Simulation summary

| crystal | system | theory | remark | result |
|---|---|---|---|---|
| gaseous Ru((CH3)3CNH)Cl3 | - | PW6B95-D3(BJ)//ωB97X-D3(BJ) | - | E(triplet) − E(singlet) 29.5 kJ/mol |
| gas-phase dissociation MoCl4(thf)2 → MoCl3(thf)2 + Cl | thf: tetrahydrofuran | r2SCAN-D4//ωB97X-D3(BJ) | not checked against measurements | bond strength (BDE, 0 K) 3.19 eV |
| Ga on Si's site near the interface of Si4O5N2 on Si(001) | 1.6 Å into the amorphous Si4O5N2 from interface 2, at a site bonded to 1 N + 3 O | HISS | one site in one model; shallow levels aren't counted | stable charge q for EV ≤ EF ≤ EC of Si -1 e |
| Si(111) bearing one H on each top Si atom, 5.2 per nm² of these then exchanged for Br | one impact of a neutral 25 eV Ar atom, θi = 0°, b = 0.73 Å from Br at +2.2 Å and 0.72 Å from Si at 0 Å relative to the top, T_slab = 0 K, depth positive below the host's top atom and negative above | r2SCAN molecular dynamics | one trajectory, not a mean | kinetic energy carried by the projectile 1.2 fs into the trajectory 25.02 eV; kinetic energy carried by the projectile 7.1 fs into the trajectory 24.98 eV; kinetic energy carried by the projectile 13 fs into the trajectory 24.35 eV; kinetic energy carried by the projectile 19 fs into the trajectory 20.29 eV; kinetic energy carried by the projectile 26.9 fs into the trajectory 6.32 eV; kinetic energy carried by the projectile 28.5 fs into the trajectory 5.18 eV |